Computed values

1. wurtzite ZnO (space group P63mc), Sn on Zn's site next to a vacancy of Zn, in its lowest form at each charge: DD-r2SCAN (remark: not checked against measurements) relaxation volume (charge +2, Fermi level at the valence band top) 9.5 Å³, relaxation volume (charge +2, Fermi level at the conduction band bottom) 14.4 Å³, slope of the formation energy with tensile biaxial strain in the (001) plane (charge +2, Fermi level at the valence band top) -280 meV/%, slope of the formation energy with tensile strain under uniaxial stress along [100] (charge +2, Fermi level at the valence band top, minimum over orientations) -77 meV/%, slope of the formation energy with tensile strain under uniaxial stress along [100] (charge +2, Fermi level at the valence band top, maximum over orientations) -77 meV/%
2. monoclinic ZrO2 (space group P21/c), C on O's site next to Y on Zr's site, in its lowest form at each charge: HSE (remark: not checked against measurements) relaxation volume (charge +3, Fermi level at the valence band top) 13.8 Å³, relaxation volume (charge +3, Fermi level at the conduction band bottom) 12.0 Å³, slope of the formation energy with tensile biaxial strain in the (001) plane (charge +3, Fermi level at the valence band top) -72 meV/%, slope of the formation energy with tensile strain under uniaxial stress along [100] (charge +3, Fermi level at the valence band top) -66 meV/%
3. zinc-blende TeZn, aluminum incorporated on the zinc sublattice complexed with interstitial hydrogen (Al(Zn)–Hᵢ), most favourable atomic arrangement for each defect charge: r²SCAN (remark: not checked against measurements) relaxation volume (charge 0) 4.9 Å³, slope of the formation energy with tensile biaxial strain in the (001) plane (charge 0) -14 meV/%, slope of the formation energy with tensile strain under uniaxial stress along [110] (charge 0, minimum over orientations) -13 meV/%, slope of the formation energy with tensile strain under uniaxial stress along [110] (charge 0, maximum over orientations) 0 meV/%
4. β-Ga2O3 (space group C2/m), Zr on Ga's site next to interstitial H, in its lowest form at each charge: r²SCAN (remark: not checked against measurements) relaxation volume (charge 0) 12.5 Å³, slope of the formation energy with tensile biaxial strain in the (001) plane (charge 0) -240 meV/%, slope of the formation energy with tensile strain under uniaxial stress along [100] (charge 0) -69 meV/%
5. zinc-blende GaP (space group F-43m, #216), arsenic incorporated on the phosphorus sublattice complexed with a phosphorus vacancy (AsP–VP), lowest-energy state along the hop path: r²SCAN (remark: not checked against measurements) relaxation volume (charge +1, Fermi level at the valence band top) -1.7 Å³, relaxation volume (charge +1, Fermi level at the conduction band bottom) -4.8 Å³
6. rhombohedral AlLaO₃, interstitial manganese (Mnᵢ), lowest-energy state along the hop path: r²SCAN (remark: rough, as the host's stress is far from linear; a rival form or path lies close; not checked against measurements) relaxation volume (charge 0) 13.1 Å³
7. AlRh (space group Pm-3m, #221), vacancy-mediated aluminum self-diffusion, self-diffusion: r²SCAN relaxation volume (in the lowest state) -6.2 Å³, relaxation volume (at the transition state) 0.6 Å³
8. wurtzite GaN (space group P6₃mc, #186), fluorine incorporated on the nitrogen sublattice complexed with magnesium incorporated on the gallium sublattice (FN–MgGa), most favourable atomic arrangement for each defect charge: HSE (remark: not checked against measurements) relaxation volume (charge -1, Fermi level at the valence band top) 7.3 Å³, relaxation volume (charge -1, Fermi level at the conduction band bottom) 1.2 Å³, slope of the formation energy with tensile biaxial strain in the (001) plane (charge -1, Fermi level at the valence band top) -45 meV/%, slope of the formation energy with tensile strain under uniaxial stress along [100] (charge -1, Fermi level at the valence band top, minimum over orientations) -56 meV/%, slope of the formation energy with tensile strain under uniaxial stress along [100] (charge -1, Fermi level at the valence band top, maximum over orientations) 46 meV/%
9. cubic Sc2O3 (space group Ia-3), N on O's site next to Zr on Sc's site, in its lowest form at each charge: r²SCAN (remark: not checked against measurements) relaxation volume (charge -2, Fermi level at the valence band top) 9.7 Å³, relaxation volume (charge -2, Fermi level at the conduction band bottom) 7.1 Å³, slope of the formation energy with tensile biaxial strain in the (001) plane (charge -2, Fermi level at the valence band top, minimum over orientations) -122 meV/%, slope of the formation energy with tensile biaxial strain in the (001) plane (charge -2, Fermi level at the valence band top, maximum over orientations) -121 meV/%, slope of the formation energy with tensile strain under uniaxial stress along [110] (charge -2, Fermi level at the valence band top, minimum over orientations) -80 meV/%, slope of the formation energy with tensile strain under uniaxial stress along [110] (charge -2, Fermi level at the valence band top, maximum over orientations) -12 meV/%
10. α-quartz GeO₂ (space group P3₁21, #152), sulfur incorporated on the oxygen sublattice complexed with an oxygen vacancy (SO–VO), lowest-energy state along the hop path: r²SCAN (remark: a rival form or path lies close; depends on the cell's size; not checked against measurements) relaxation volume (charge +2, Fermi level at the valence band top) -3.9 Å³, relaxation volume (charge +2, Fermi level at the conduction band bottom) 9.5 Å³
11. MoSi₂ (space group I4/mmm, #139), Cl bound to the Si vacancy, Cl with 5 Mo and 9 Si neighbors: r²SCAN (remark: rough, from a coarse k-mesh) relaxation volume 4.8 Å³
12. wurtzite AlN (space group P6₃mc, #186), carbon incorporated on the nitrogen sublattice complexed with sulfur incorporated on the nitrogen sublattice (CN–SN), most favourable atomic arrangement for each defect charge: r²SCAN (remark: not checked against measurements) relaxation volume (charge +1, Fermi level at the valence band top) 15.8 Å³, relaxation volume (charge +1, Fermi level at the conduction band bottom) 22.5 Å³, slope of the formation energy with tensile biaxial strain in the (001) plane (charge +1, Fermi level at the valence band top) -269 meV/%, slope of the formation energy with tensile strain under uniaxial stress along [100] (charge +1, Fermi level at the valence band top, minimum over orientations) -103 meV/%, slope of the formation energy with tensile strain under uniaxial stress along [100] (charge +1, Fermi level at the valence band top, maximum over orientations) -92 meV/%